r2SCAN+rVV10 gives CaSnSe₂ (No. 141) a magnetic moment of 0.0 μB/atom.

DFT (r2SCAN) gives Pt₁₂Si₅ (No. 87) a magnetic moment of 0.0 μB/atom.

DFT (r2SCAN) predicts that Co5SiB2 (I4/mcm) (remark: the magnetic order is undecided) has a magnetic moment of 0.7 μB/atom.

DFT (r2SCAN) gives L12 Fe₃Ni a magnetic moment of 2.3 μB/atom.

DFT (r2SCAN) predicts that Fe₁₃Ir₃ (No. 221) has a magnetic moment of 2.4 μB/atom.

DFT (r2SCAN) predicts that Nb₅Si₃ (No. 140) has a magnetic moment of 0.0 μB/atom.

DFT (r2SCAN) predicts that La4Au2O (I4/mmm) has a magnetic moment of 0.0 μB/atom.

DFT (r2SCAN) predicts that BaCaF4 (Cmc21) has a magnetic moment of 0.0 μB/atom.

DFT (r2SCAN) gives Cu₂MgIn₂S₅ (No. 20) a magnetic moment of 0.0 μB/atom.

DFT (r2SCAN) predicts that Rh₂Ge₃ (No. 167) has a magnetic moment of 0.0 μB/atom.

DFT (r2SCAN) predicts that NbVSnC (No. 164) (remark: the magnetic order is undecided) has a magnetic moment of 0.0 μB/atom.

r2SCAN+rVV10 gives RbAuTe (Pmma) a magnetic moment of 0.0 μB/atom.

DFT (r2SCAN) gives Pt2ZrIn (P63/mmc) a magnetic moment of 0.0 μB/atom.

DFT (r2SCAN) gives Li₂IrF₆ (No. 162) a magnetic moment of 0.0 μB/atom.

r2SCAN+rVV10 gives ordered In₀.₇₅Al₀.₂₅Bi (No. 215) a magnetic moment of 0.0 μB/atom.

r2SCAN+rVV10 gives Ca₃TeO₆ (No. 14) a magnetic moment of 0.0 μB/atom.

DFT (r2SCAN) predicts that Fe₇Ga (No. 139) has a magnetic moment of 2.2 μB/atom.

DFT (r2SCAN) predicts that Y4Ni3Zn (Pmm2) has a magnetic moment of 0.0 μB/atom.

DFT (r2SCAN) predicts that Hf₂Zr₆Pd₃Ag (No. 123) has a magnetic moment of 0.0 μB/atom.

r2SCAN+U gives NiV₁₁O₁₈ (No. 1) (remark: the magnetic order is undecided) a magnetic moment of 0.6 μB/atom.

DFT (r2SCAN) gives Pd₃PtCu₆ (No. 11) a magnetic moment of 0.0 μB/atom.

DFT (PBEsol) predicts that FeSi-type CrSi has a magnetic moment of 0.0 μB/atom.

DFT (r2SCAN) predicts that Ba₂NdCu₃O₆ (No. 123) (remark: 4f moments left out) has a magnetic moment of 0.0 μB/atom.

DFT (r2SCAN) gives L10-ordered FeAu a magnetic moment of 1.6 μB/atom.